Computed values

alpha-quartz SiO2 [P3221], Zr on Si's site next to Zr on Si's site, charge +1, spin 1/2, about C1 symmetry, nucleus: Zr with 6 O at 1.90 to 2.83 Å, part of the defect, 2.17 Å from the atom with the most spin; DD-PBE0 on HSE06 geometries; quadrupolar coupling constant of ⁹¹Zr -63.6 MHz; spin density integrated over the atom's Voronoi cell -0.020 electrons
m-ZrO₂, W-on-Zr substitution, charge -1, spin 3/2, about C1 symmetry, nucleus: Zr with 7 O at 2.05 to 2.27 Å, 3.18 Å from the atom with the most spin; r2SCAN on HSE06 geometries (remark: not checked against measurements); quadrupolar coupling constant of ⁹¹Zr -20.0 MHz
cubic Y2O3 [Ia-3], Zr on Y's site next to Zr on Y's site, charge -1, spin 1/2, on the Y site with 6 O at a mean 2.28 Å and the Y site with 6 O at a mean 2.28 Å, about C1 symmetry, nucleus: Zr with 6 O at 2.16 to 2.26 Å, part of the defect and with the most spin; r2SCAN on HSE06 geometries (remark: not checked against measurements); quadrupolar coupling constant of ⁹¹Zr -34.0 MHz
HfZrO₄ (hafnium zirconium oxide) [No. 7], complex formed by an Al-on-Zr substitution and a Ta-on-Hf substitution, polar orthorhombic phase, Hf and Zr in alternate (001) planes, charge +1, spin 1/2, about C1 symmetry, nucleus: Zr with 7 O at 2.04 to 2.30 Å, 3.67 Å from the atom with the most spin; DD-PBE0 on HSE06 geometries (remark: not checked against measurements; a lower, rearranged state exists; the sign means little, as η is near 1); quadrupolar coupling constant of ⁹¹Zr -19.2 MHz